With r2SCAN on HSE06 geometries, we obtain for a hafnium–vacancy defect pair (HfGe–VO) in quartz-type germanium dioxide (charge +1, spin 1/2, about C1 symmetry, nucleus: O with 2 Ge at 1.74 to 1.77 Å, 1.77 Å from the atom with the most spin) (remark: this charge is never the stable one; in a test radical the isotropic part was over 25% off the all-electron value) an isotropic ¹⁷O hyperfine coupling a of -85.5 MHz and an axial ¹⁷O hyperfine coupling b (A∥ = a + 2b) of -12.6 MHz.
With HSE06, we obtain for a silicon–titanium defect pair (SiHf–TiHf) in tetragonal hafnium silicate (HfSiO4) [I41/amd] (charge -1, spin 1/2, about Cs symmetry, nucleus: O with 1 Si at 1.63 Å, 1 Ti at 2.11 Å and 1 Hf at 2.23 Å, 2.11 Å from the atom with the most spin, mean of 2 alike) an isotropic ¹⁷O hyperfine coupling a of 4.12 MHz, an axial ¹⁷O hyperfine coupling b (A∥ = a + 2b) of -0.40 MHz, a quadrupole coupling eQVzz/h of ¹⁷O of -3.19 MHz, a field-gradient asymmetry η of 0.80, a net spin on the atom (in its Voronoi cell) of 0.000 electrons and a net s spin on the atom (in its PAW sphere) of -0.001 electrons.